crystal  symmetry  functional  E_form [eV per atom]
orthorhombic MgCoB  Pnma  r²SCAN  -0.14
PtBr2F2  Cmmm  r2SCAN+rVV10  -0.95